Formula  Symmetry  System  Method  Remark  (V − V_0)/V_0 [%]
ScNiBi2  P4/nmm  pressure: 2 GPa  r2SCAN  -  -2.543
xenon(IV) fluoride (XeF4)  I4/m  pressure: 4 GPa  HSE06+D3  -  -17.97
IrPd2  I4/mmm  pressure: 4 GPa  r2SCAN  -  -1.601
In3GaNAs3  R3m  at 4 GPa  r2SCAN  -  -5.485
Pt2Pd3Si4  P3m1  pressure: 5 GPa  r2SCAN  -  -3.498
Y2AsSb  P3m1  pressure: 1.5 GPa  r2SCAN  -  -2.039
In2Ga5As5Sb2  R3m  pressure: 1 GPa  r2SCAN  -  -1.588
Ti3Si4C7  R3m  pressure: 4.5 GPa  r2SCAN  -  -2.175
Ti2Co4CuRh  P4/mmm  pressure: 2.5 GPa  PBEsol  -  -1.081
Bi3Se4  R-3m  pressure: 0.5 GPa  r2SCAN+D3(BJ)  -  -1.507
Y2SiCrO8  I-4  pressure: 2 GPa  r2SCAN  -  -1.182
hcp elemental cadmium  -  pressure: 1.5 GPa  r2SCAN  doubtful: the k-mesh, or the interpolation on it, may be too coarse  -4.206
TiMoReS6  P3m1  pressure: 1 GPa  r2SCAN+rVV10  -  -2.165
AsCl3  R-3  at 8 GPa  HSE06+D3  -  -38.04
SrAuAs  P-6m2  pressure: 1.5 GPa  r2SCAN  -  -2.400
C14H22CuN4  P-1  pressure: 0.5 GPa  r2SCAN+D3(BJ)  -  -3.718
Ti2TaC  P6_3/mmc  pressure: 15 GPa  r2SCAN  -  -7.175
CrCo4Ga3  P4/mmm  at 12 GPa  PBEsol  -  -4.956
CuPt-ordered Ga2PAs  R3m  pressure: 1.5 GPa  r2SCAN  -  -1.788
CoAuCuBi3  P-3m1  pressure: 6 GPa  r2SCAN  -  -5.711
C4F6  R-3m  pressure: 3 GPa  HSE06+D3  -  -17.16
Co3Ni4  I4/mmm  pressure: 6 GPa  PBEsol  -  -2.380
SrBi2TiO6  R3  pressure: 12 GPa  HSE06  -  -11.91
CaIrO3  P6322  at 2 GPa  r2SCAN  -  -1.722
Fe3CoPdMn  P3m1  at 10 GPa  r2SCAN  -  -5.699
Hf2Ni3CuAl2  P3m1  pressure: 9 GPa  r2SCAN  -  -4.862
Ag4In3  I4/mmm  pressure: 20 GPa  r2SCAN  -  -15.82
EuSrTi2O6  I-42m  pressure: 6 GPa  PBEsol  -  -2.964
TaW2S2Se4  P3m1  pressure: 1 GPa  r2SCAN+D3(BJ)  -  -2.181
Pt5S8Se2  P-3m1  pressure: 0.5 GPa  HSE06+D3  -  -2.510
SrAlB2O6  R-3  at 8 GPa  r2SCAN  -  -6.863
Sn3Zn2Te5  R-3m  pressure: 6 GPa  r2SCAN  -  -9.338